Computed values

Q: What does DFT-LDA give for Hf3AuN in Pm-3m?
A: The DOS within ~0.4 eV of E_F is 0.547 states/eV per atom.

Task: estimate the optPBE-vdW result for a Cl-for-B substitution (ClB) in Ru5Nb3B2 in P4/mbm (site fraction 1/8).
Answer: DOS within ~0.4 eV of E_F 0.468 states/eV per atom

Q: What does r²SCAN+rVV10 give for Pd substituting for Co in a sheet of CoO2 (1 in 12)?
A: The DOS within ~0.4 eV of E_F is 0.442 states/eV per atom, the spin polarisation near the Fermi level is -87.78 %, the cell spin magnetic moment is 11 Bohr magnetons and the largest single-site spin moment (m_max) is 0.841 Bohr magnetons.

Q: What does r2SCAN meta-GGA give for the (001) facet of PdPb2Cl6 in P2_1/c (4.0-Å-thick slab)?
A: The surface energy is 0.1 J m-2.